{"formula": "In3AlN4", "sg": "Cm", "xc": "DFT (PBEsol)", "mean atomic volume [Å³ per atom]": 15}